formula, space group, system, method, atomic volume [Å³/atom]
monoclinic Ta5Mo2, C2/m, -, vdW-DF-cx, 17.0
Sb4SSe3Te2, R3m, -3% biaxial strain in the (0001) plane, r2SCAN+D3(BJ), 27.4